Calculated properties

crystal, space group, case, functional, remark, formation energy [eV per atom], lab value
TiSi₂C₃, "P6₃mc, #186", -, PET-OMAD-S+D3(BJ) (machine-learned potential), -, -0.14, -
Hf₃Zr₃AlSn, "R3, #146", 1/1 superlattice, DFT (PBEsol), -, -0.27, -
YTaSiGe, "Pmc2₁, #26", 1/1 superlattice, DFT (PBEsol), -, -0.55, -
MgSiS3, -, sheet, PET-OMat-S (machine-learned potential), doubtful: it includes the strain energy of another functional's geometry, -0.56, -
LaScTaNbO₈, "I4̄, #82", 1/1 superlattice, DFT (PBEsol), -, -3.19, -
Co₂Zn₂O₂TeSe, "P3m1, #156", 2/2 superlattice, DFT (PBEsol), -, -0.29, -
GeSb₂STe₃, -, ultrathin sheet, rev-vdW-DF2, -, -0.13, -
InAlGaN₃, "Pmm2, #25", 1/1 superlattice, PET-MAD-S 1.6 (machine-learned potential), -, -0.78, -
ZnSiO₃ (zinc metasilicate), "C2/m, #12", -, DFT (PBEsol), doubtful: it includes the strain energy of another functional's geometry, -2.13, "ZnSiO3 (phase not stated): formation enthalpy = -1260 kJ/mol, or -2.612 eV/atom (298 K)"
Cs₂Sn₂IBr₄Cl, "P4/mmm, #123", 2/2 superlattice, PET-OMat-S (machine-learned potential), -, -1.36, -
ZrCrCN, P3m1, -, PW91, doubtful: it includes the strain energy of another functional's geometry, -0.38, -
ordered Mo₃Si₀.₅Ge₀.₅, "F4₁32, #210", 2/2 superlattice, DFT-LDA, -, -0.29, -
LaAg₂, "P6/mmm, #191", -, AM05, -, -0.26, -
Th₂P₂SeS, "P4mm, #99", 1/1 superlattice, r2SCAN meta-GGA, -, -1.70, -
In₃GaAl₂Sb₃As₃, "Pmm2, #25", 1/1 superlattice, DFT (PBEsol), -, -0.15, -
Ag₂In₅Sn, "P4mm, #99", -, DFT (PBEsol), -, 0.00, -
TiRuPtCu, "Pmmm, #47", -, optB86b-vdW, doubtful: it includes the strain energy of another functional's geometry, -0.47, -
Au₂Ni₂Pd₂InGe, "P3m1, #156", 1/1 superlattice, PET-OMat-S (machine-learned potential), -, 0.06, -
Cd₂ZnHgS₂Se₂, "R3m, #160", 1/1 superlattice, r²SCAN+D4, -, -0.66, -
SrZnF₄, "P4/mmm, #123", -, r²SCAN+SOC, doubtful: it includes the strain energy of another functional's geometry, -3.25, -
CoNiSi₂Ge₂, "R3m, #160", 2/2 superlattice, DFT (PBE), doubtful: it includes the strain energy of another functional's geometry, -0.27, -
Li₂SrTaNbO₇, "I4mm, #107", 1/1 superlattice, DFT (PBEsol), -, -2.84, -
NbW₂CrAs₂, "P4mm, #99", -, PET-OMat-S (machine-learned potential), -, -0.03, -
Hf2Zr2CN3, C2/m, 2 + 2 superlattice, DFT (PBEsol), -, -1.76, -
CdZn₃S₂Te₂, "P3m1, #156", -, DFT-LDA, -, -0.49, -
GaSbAl2N2As2, P3m1, 1 + 1 superlattice, DFT (PBE), doubtful: it includes the strain energy of another functional's geometry, -0.03, -
MoVSe₄, "P6̄m2, #187", -, rev-vdW-DF2, -, -0.70, -
NbSSe, "R3m, #160", -, PBE+D3(BJ), -, -1.01, -
Ni₃SeS, "P3, #143", 3/3 superlattice, DFT (PBEsol), -, -0.38, -
NaLiTi₄O₆, "P3̄m1, #164", 1/1 superlattice, revPBE, doubtful: it includes the strain energy of another functional's geometry, -2.31, -
ordered HgSe₀.₅Te₀.₅, "P3m1, #156", -, DFT (PBE), -, -0.16, -
NaLiTaNbO₆, "R3, #146", 2/2 superlattice, SevenNet-0 (machine-learned potential), -, -2.58, -